First-principles data

When MoN2Nb in #123 is calculated with LAK, the average DOS within approximately ±0.2 eV of the Fermi level is 0.565 states/eV per atom.